Calculated properties

[HSEsol] ordered Mg0.4Zn0.6S0.8Se0.2 (space group R3m): calculated smallest direct gap = 2.763 eV
[PET-OMat-S (machine-learned potential)] Mg3Zn3S5Se (space group P3m1) (remark: without LO-TO splitting): highest zone-center phonon frequency = 384 cm⁻¹